First-principles data

Crystal; Symmetry; Case; Theory; Minimum optical phonon frequency ω_min at the Γ point (imaginary modes negative) [cm^-1]
tetragonal NbTiHfN₃; No. 107; 3 GPa; PBEsol; 133.7